First-principles data

RhCo5S8 in No. 216 was studied in DFT (r2SCAN), where its mean Bader basin volume (Co) equals 9.8 Å³, its mean Bader basin volume (Rh) equals 18.2 Å³ and its mean Bader basin volume (S) equals 18.0 Å³.
Ti6C2O2N in No. 12 was studied in DFT (r2SCAN), where its mean Bader basin volume (Ti) equals 9.8 Å³, its mean Bader basin volume (C) equals 12.6 Å³, its mean Bader basin volume (O) equals 10.8 Å³ and its mean Bader basin volume (N) equals 11.4 Å³.
Within DFT (r2SCAN), LiNa2P in No. 194 is found to have a mean Bader basin volume (Na) of 10.4 Å³, a mean Bader basin volume (Li) of 4.3 Å³ and a mean Bader basin volume (P) of 54.8 Å³.
Within r2SCAN+rVV10, Bi3La6Sb2Te in No. 12 is found to have a mean Bader basin volume (La) of 24.9 Å³, a mean Bader basin volume (Bi) of 46.6 Å³, a mean Bader basin volume (Sb) of 45.6 Å³ and a mean Bader basin volume (Te) of 44.3 Å³.
Within r2SCAN+U, MoFrF4 in No. 127 is found to have a mean Bader basin volume (Fr) of 38.1 Å³, a mean Bader basin volume (Mo) of 12.9 Å³ and a mean Bader basin volume (F) of 15.4 Å³.
AlGa8In2 in No. 123 was studied in DFT (r2SCAN), where its mean Bader basin volume (In) equals 23.9 Å³, its mean Bader basin volume (Ga) equals 20.4 Å³ and its mean Bader basin volume (Al) equals 12.4 Å³.
Fe5V(PO4)6 in P1 was studied in r2SCAN+U, where its mean Bader basin volume (Fe) equals 8.4 Å³, its mean Bader basin volume (V) equals 6.8 Å³, its mean Bader basin volume (P) equals 2.8 Å³ and its mean Bader basin volume (O) equals 15.0 Å³.
MnTa5 in No. 123 was studied in DFT (r2SCAN), where its mean Bader basin volume (Ta) equals 17.2 Å³ and its mean Bader basin volume (Mn) equals 14.7 Å³.
Within DFT (r2SCAN), AgHf in No. 129 is found to have a mean Bader basin volume (Hf) of 17.9 Å³ and a mean Bader basin volume (Ag) of 20.3 Å³.
Within DFT (r2SCAN), NaCa6TiSi4O18 in No. 2 is found to have a mean Bader basin volume (Na) of 8.0 Å³, a mean Bader basin volume (Ca) of 12.2 Å³, a mean Bader basin volume (Ti) of 6.8 Å³, a mean Bader basin volume (Si) of 2.9 Å³ and a mean Bader basin volume (O) of 16.4 Å³.
Within DFT (r2SCAN), GaPdMg4 in No. 97 is found to have a mean Bader basin volume (Mg) of 10.2 Å³, a mean Bader basin volume (Pd) of 39.1 Å³ and a mean Bader basin volume (Ga) of 35.0 Å³.
KErS2O8 in No. 14 was studied in DFT (r2SCAN), where its mean Bader basin volume (K) equals 19.7 Å³, its mean Bader basin volume (Er) equals 12.3 Å³, its mean Bader basin volume (S) equals 3.3 Å³ and its mean Bader basin volume (O) equals 14.8 Å³.
Within DFT (r2SCAN), Sn2NiCa in No. 11 is found to have a mean Bader basin volume (Ca) of 15.1 Å³, a mean Bader basin volume (Ni) of 18.1 Å³ and a mean Bader basin volume (Sn) of 29.3 Å³.
VKRbSe2S in No. 12 was studied in r2SCAN+rVV10, where its mean Bader basin volume (Rb) equals 28.9 Å³, its mean Bader basin volume (K) equals 21.8 Å³, its mean Bader basin volume (V) equals 10.9 Å³, its mean Bader basin volume (Se) equals 43.8 Å³ and its mean Bader basin volume (S) equals 32.5 Å³.
Within r2SCAN+U, Pu2Fr2O7 in No. 12 is found to have a mean Bader basin volume (Fr) of 38.2 Å³, a mean Bader basin volume (Pu) of 14.5 Å³ and a mean Bader basin volume (O) of 16.1 Å³.
Within r2SCAN+rVV10, TiF4 in No. 62 is found to have a mean Bader basin volume (Ti) of 6.6 Å³ and a mean Bader basin volume (F) of 14.9 Å³.
Within DFT (r2SCAN), PdRh2Ni7 in No. 2 is found to have a mean Bader basin volume (Ni) of 10.8 Å³, a mean Bader basin volume (Rh) of 14.3 Å³ and a mean Bader basin volume (Pd) of 14.2 Å³.
C18H16FeNO3Re in No. 2 was studied in r2SCAN+rVV10, where its mean Bader basin volume (N) equals 12.8 Å³, its mean Bader basin volume (H) equals 6.5 Å³, its mean Bader basin volume (Re) equals 11.5 Å³, its mean Bader basin volume (Fe) equals 10.3 Å³, its mean Bader basin volume (C) equals 11.1 Å³ and its mean Bader basin volume (O) equals 17.7 Å³.
Within DFT (r2SCAN), ZrSr2GeO6 in No. 225 is found to have a mean Bader basin volume (Sr) of 15.9 Å³, a mean Bader basin volume (Zr) of 9.6 Å³, a mean Bader basin volume (Ge) of 5.9 Å³ and a mean Bader basin volume (O) of 12.9 Å³.
AuF in I41/amd was studied in DFT (r2SCAN), where its mean Bader basin volume (Au) equals 22.9 Å³ and its mean Bader basin volume (F) equals 15.8 Å³.
Sc5HfC4 in C2/m was studied in DFT (r2SCAN), where its mean Bader basin volume (Sc) equals 13.4 Å³, its mean Bader basin volume (Hf) equals 11.6 Å³ and its mean Bader basin volume (C) equals 17.8 Å³.
Within r2SCAN+rVV10, C6H18N8O6S2 in No. 2 is found to have a mean Bader basin volume (C) of 5.2 Å³, a mean Bader basin volume (H) of 2.4 Å³, a mean Bader basin volume (O) of 16.8 Å³, a mean Bader basin volume (N) of 14.8 Å³ and a mean Bader basin volume (S) of 29.9 Å³.
Within DFT (r2SCAN), Ga4Au3PtLa2 in No. 115 is found to have a mean Bader basin volume (La) of 22.1 Å³, a mean Bader basin volume (Pt) of 24.1 Å³, a mean Bader basin volume (Au) of 25.2 Å³ and a mean Bader basin volume (Ga) of 15.3 Å³.
Sc5CS5 in No. 12 was studied in DFT (r2SCAN), where its mean Bader basin volume (Sc) equals 10.1 Å³, its mean Bader basin volume (C) equals 19.8 Å³ and its mean Bader basin volume (S) equals 25.8 Å³.